At the PET-OMat-S (machine-learned potential) level, ordered ZrTe0.5Se0.5 (Amm2) shows a relative energy vs. Pmc21 ordering of -7.365 meV/atom. At the PBEsol level, Ca2Mg2SiGe (Pmn21) shows a relative energy vs. Pmc21 ordering of 0.094 meV/atom. According to r2SCAN0, ZnMgSe2 (Cm) (Cm order) (remark: doubtful: it includes the strain energy of another functional's geometry) has a relative energy vs. Pmc21 ordering of 2.632 meV/atom. At the PBEsol level, ordered Mg0.5Cd0.5S (Cm) shows a relative energy vs. Pmc21 ordering of 1.344 meV/atom. At the HSE06 level, TiNbCo2Cu (P42/mnm) (remark: doubtful: it includes the strain energy of another functional's geometry) shows a relative energy vs. Pmc21 ordering of 1.951 meV/atom.